Simulation summary

the (100) ordered Si0.5Sn0.5 surface (No. 58) (12.0 Å film with H-terminated surfaces) was studied in GGA-PBEsol, where its electron affinity equals 3.66 eV. The (100) surface of KSnH (Ama2) (7.0 Å film) was studied in LDA, where its electron affinity equals 1.88 eV. The (001) surface of CoPS (P21/c) (13.3 Å film) was studied in vdW-DF3-opt1, where its electron affinity equals 5.12 eV. Within r2SCAN+D3(BJ), an isolated sheet of LaH2I (No. 164) (2L) is found to have an electron affinity of 3.79 eV. Within HSE, the (010) surface of Cu2GeO3 (Cc) (15.9 Å film) (remark: doubtful: the cells may differ in a second way, such as a distortion that only some of them made, so their differences needn't come from the stated change) is found to have an electron affinity of 4.73 eV. Within r2SCAN+rVV10, the (100) surface of Pb2CdS3 (Imm2) (8.4 Å film) is found to have an electron affinity of 3.46 eV. Within HSE12s, the (010) facet of strontium tin sulfide (SrSnS2) (No. 11) (film thickness 6.2 Å) is found to have an electron affinity of 3.67 eV. the (11-20) ordered Cd0.25Zn0.75S0.5Te0.5 surface (No. 156) (film thickness 4.1 Å) was studied in HSE, where its electron affinity equals 2.93 eV.